At the HSE06 ΔSCF on r²SCAN+rVV10 geometries level, a Cl atom (bonded to 2 In of the surface) of reacted SiCl4 (split into Cl3Si (on O) and Cl (on In)) on bare bixbyite In2O3(111) (coverage 0.56 per nm²) (remark: its lab check passed, but had no case like this; other products may be lower) shows a Cl 2p3/2 binding energy (referenced to the vacuum level of the adsorbate-free surface, calibrated to one measured line) of 203.32 eV.

According to HSE06, an As_Si-N_i pair in diamond cubic silicon (N↑ − N↓ equivalent to 0 μB at q = +2 and 1 μB at q = +1) (remark: one charge is never the lowest (negative U); the pair isn't bound at some charges; such values missed their lab check) has a Franck–Condon relaxation energy in charge state +2 after a vertical transition from charge state +1 of 0.15 eV, a Huang–Rhys factor S for relaxation in charge state +2 from the geometry of charge state +1 of 6.4, an effective phonon frequency ħΩ for charge state +2 in the +2/+1 configuration coordinate diagram of 23 meV, a Franck–Condon relaxation energy in charge state +1 after a vertical transition from charge state +2 of 0.10 eV, a Huang–Rhys factor S for relaxation in charge state +1 from the geometry of charge state +2 of 4.2 and an effective phonon frequency ħΩ for charge state +1 in the +2/+1 configuration coordinate diagram of 24 meV.

At the PBEsol level, ZrO2, tetragonal, S.G. P42/nmc, cation sites 6.25% Ge and 6.25% Ti (0 GPa, Zr28Ge2Ti2O64 quasirandom supercell, single configuration) (remark: not checked against measurements) shows a calculated Eg (counting any defect levels) of 2.98 eV.

According to RPBE//rev-vdW-DF2, the elementary step SiH4(ads) + F(ads) → SiH3(ads) + HF(ads) on C54-TiSi2(131) (Si/Ti termination, axes a < b < c) (remark: a lower path, on which other bonds change too, may exist) has an ETS − EIS, with the reactants adsorbed separately as the initial state of 1.87 eV.

According to r²SCAN+rVV10//rev-vdW-DF2, the reaction SiH2I2* → SiH2I* + I* on Si-terminated PtSi(011) (axes b < a < c) precovered with 17.7 Pt per nm² (1.58 nm² cell) (remark: not checked against measurements; an adsorbed state may be short-lived; it may split as it lands; the surface itself rearranges) has a reaction energy for separately adsorbed reactants and products of -1.55 eV.

At the HSE06 ΔSCF on r²SCAN+rVV10 geometries level, a C atom (in C2H6In; bonded to 3 H and In; one of 2 alike) of the adsorbed product of the step O-H* + InMe3 → O-InMe2* + CH4 on Ge(100)-(2×1) slab with one OH at the same end of every dimer in a row and one H at the opposite end (adsorption density 0.78 nm⁻²) (remark: not checked against measurements; the product may have lower forms) shows a C 1s core-level shift (CLS) referenced to C with 3 H and one In as bonded neighbors in the free TMIn molecule of -0.95 eV.

At the r²SCAN+rVV10//rev-vdW-DF2 level, EtCpH adsorbed on Al-terminated NiAl(100) (EtCpH: 1-ethylcyclopentadiene) (remark: the same calculation in rev-vdW-DF2 missed its lab check) shows a ΔE_ads (negative for stable adsorption) of -2.81 eV and a formation energy referenced to gas-phase CH4 and H2 of 5.21 eV.

At the PBEsol on HSE06 geometries level, a Ni_Al center in α-aluminum oxide [R-3c] (charge -1, spin 1, about C3 symmetry, nucleus: Al with 6 O at 1.86 to 1.98 Å, 3.49 Å from the atom with the most spin, mean of 3 alike) (remark: the isotropic part lacks core polarization) shows a ²⁷Al isotropic hyperfine coupling constant of 0.40 MHz and a b(²⁷Al) = (A∥ − A_iso)/2 of 0.49 MHz.

According to r²SCAN+rVV10, the band of the torsion of OH bonded to Si (mixed with the rock of CH2 bonded to C and N; the higher in wavenumber of 2 such; one mode per cell) at the reacting site after the step O-H* + SiMe3(NC4H8) → O-SiMe2(NC4H8)* + CH4 on amorphous SiO2 with 4.1 OH per nm² (1.5 nm² cell) (remark: such values missed their lab check in r2SCAN+rVV10; one small patch, and a learned potential made the glass; the product may have lower forms) has a harmonic frequency of 1114 cm-1.

According to DD-PBE0 on HSE06 geometries, a La_Hf-N_O pair in HZO [Pc] (polar orthorhombic phase, Hf and Zr in alternate (001) planes, charge +1, spin 1/2, on the O site with 2 Hf and 2 Zr at a mean 2.19 Å, about C1 symmetry, nucleus: O with 1 N at 1.36 Å, 1 Hf at 2.27 Å and 2 Zr at 2.35 to 2.38 Å, 1.36 Å from the atom with the most spin) (remark: this charge is never the stable one) has an isotropic hyperfine interaction with the oxygen-17 nucleus of -21.9 MHz, a ¹⁷O anisotropic hfi parameter (A∥ − a)/2 of -39.5 MHz, an e²qQ/h for ¹⁷O of -10.9 MHz and a net spin within the atom's Voronoi cell of 0.223 electrons.

At the rev-vdW-DF2 level, an antiparallel heterobilayer of CdCl2 on HfSe2 undergoing interlayer sliding from AbC AcB to AbC BaC (stacking listed bottom to top, anions in uppercase, layers strained to a common in-plane lattice constant) (remark: not checked against measurements; sensitive to the choice of valence shells) shows a work of separation of the AbC AcB stacked bilayer of 14.68 meV/Å², a sliding barrier out of AbC AcB stacking of 16.55 meV per unit cell, an energy barrier per unit area for interlayer sliding away from AbC AcB stacking of 1.348 meV/Å², a sliding barrier out of AbC BaC stacking of 8.44 meV per unit cell and a theoretical interlayer shear strength, sliding out of AbC AcB stacking of 288 MPa.

According to r²SCAN+rVV10 on r²SCAN geometries, an extra Ni atom in amorphous HfAl2O5 (charge 0, mean over cells' lowest sites) (remark: not checked against measurements; a learned potential made the glass) has a solution energy referenced to bulk Ni of 1.80 eV and a solution energy relative to an isolated Ni atom of -3.05 eV.

According to optB88-vdW//rev-vdW-DF2, atomic F adsorbed on Al/Cu-terminated η2-CuAl(001) (axes b < c < a) (remark: the same calculation in rev-vdW-DF2 missed its lab check) has a ΔE_ads (negative for stable adsorption) of -5.85 eV and a formation energy referenced to gas-phase HF and H2 of -2.06 eV.

According to LAK on r²SCAN geometries, a Ga atom (bonded to 4 O; 3.21 Å from the defect) at an O vacancy holding one H (charge +1; as H on metal; the missing O was bonded to 1 In, 1 Ga and 1 Zn; nearest metals Ga at 1.8 Å, Zn at 1.9 Å, In at 2.3 Å, Ga at 3.2 Å and Ga at 3.5 Å) in amorphous In-Ga-Zn oxide (In:Ga:Zn = 3:2:1) (remark: such values missed their lab check; a learned potential made the glass; the sign means little, as η is near 1) has a ⁷¹Ga NMR quadrupolar coupling parameter C_Q of 18.5 MHz.

According to binary-encounter-Bethe (BEB) theory on Hartree-Fock orbitals with an ωB97M-V threshold, gaseous Mg(OiPr)2 (name: diisopropoxomagnesium) (remark: not checked against measurements) has a total ionization cross section at an incident electron energy of 70 eV of 21.8 Å², a total ionization cross section at an incident electron energy of 100 eV of 21.4 Å², a total ionization cross section at an incident electron energy of 200 eV of 17.2 Å², a total ionization cross section at an incident electron energy of 500 eV of 10.2 Å² and a total ionization cross section at an incident electron energy of 1000 eV of 6.19 Å².

At the rev-vdW-DF2 level, an ordered monolayer of the thiol C6HF5S (R-SH → RS* + ½ H2, R = pentafluorophenyl) on pristine Ta(110) (2-molecule cell, 4.35 molecules/nm²) (remark: this kind of calculation missed its lab check; such changes were mostly too negative) shows a change in work function after coating (Δφ) of -0.23 eV.

At the rev-vdW-DF2 level, an ordered monolayer of the carboxylic acid C7H6O2 (R-COOH → RCOO* + ½ H2, R = phenyl) on pristine Pd(111) (2-molecule cell, 5.09 molecules/nm²) (remark: this kind of calculation missed its lab check; r2SCAN+rVV10's magnetism here may be an artefact; such tilts were far too large; without spin, though the layer may be magnetic) shows an average tail tilt angle from the surface normal of 4 deg.

According to a mean-field microkinetic model on r²SCAN+rVV10//rev-vdW-DF2 (worse than guessing on published processes), thermal Ir ALD on Ir(111) (Ir(hfac)(CO)2/purge/O3/purge/H2/purge) (doses: 10 Pa for 2 s then 100 Pa for 10 s then 100 Pa for 10 s, with 5 s purges, hfac: hexafluoroacetylacetonate) (remark: this model missed its lab check; the model has no sink for the precursor's carbon, so any that stays limits growth) has a lower limit of the ALD temperature window (scanned from 50 to 400 °C) of 175 °C.

According to ωB97M-V with measured sublimation enthalpies and rev-vdW-DF2's formation energy of the solid, the reaction Ni(dmap)2(g) + Si2H6(g) → NiSi2(s) + Hdmap(g) + CH3N(CH3)CH2C(CH3)O(g) + 3 H2(g) (Hdmap: 1-dimethylamino-2-propanol, dmap: 1-dimethylamino-2-propoxide) (remark: this method missed its lab check) has a ΔH(298 K) of reaction of -1.64 eV.

According to optB88-vdW//rev-vdW-DF2, the dissociation of CH2CH* into CH2C* and H* on the Si-terminated HfSi(210) surface (lattice parameters b < c < a) (remark: the same calculation in rev-vdW-DF2 missed its lab check) has an activation energy from the adsorbed reactant of 0.86 eV.

At the B3LYP-D4/C-PCM level, the third transition state (TS3) on the pathway in which HF2⁻ attacks SiF3-OSi(OH)3 (a cluster representing SiO2) in water and cleaves its Si–O bond (4 further explicit waters, etchant at 1 mol/L, associative path; at this point: H transfer) shows a d(Si–O) for the bond to the leaving group of 1.859 Å and a magnitude of the imaginary vibrational frequency of 627 cm-1.

At the r²SCAN on HSE06 geometries level, C on O's site next to Mg on Hf's site in monoclinic HfO2 [P21/c] (charge 0, spin 1, on the O site with 3 Hf at a mean 2.08 Å, about C1 symmetry, nucleus: O with 3 Hf at 2.02 to 2.11 Å, 2.73 Å from the atom with the most spin) (remark: the ground state is unsure) shows a net spin within the atom's Voronoi cell of 0.044 electrons.

At the r²SCAN+rVV10//rev-vdW-DF2 level, the reaction N2O* → NO* + N* on Ru(0001) precovered with 1.3 dmbd per nm² (1.59 nm² cell, dmbd: 2,3-dimethylbutadiene) (remark: the same calculation in rev-vdW-DF2 missed its lab check on clean surfaces' barriers; the top lies below the separated reactants or products) shows an activation energy from the adsorbed reactant of -0.01 eV, an ETS − E(separately adsorbed products) of 2.32 eV and an Ea,app (from the gas-phase reactant) of -1.55 eV.

At the harmonic transition-state theory on r²SCAN+rVV10//rev-vdW-DF2 level, the reaction Al(CH3CH(CH2)CH3)3I* + ZrI3* → Al(CH3CH(CH2)CH3)2I* + Zr(CH3CH(CH2)CH3)I3* on Al-terminated D023-ZrAl3(110) (remark: the same calculation in rev-vdW-DF2 missed its lab check on barriers) shows a log10 of the reverse rate coefficient in s⁻¹ per surface site at 300 °C, for unit coverages of the reacting species of -3.6.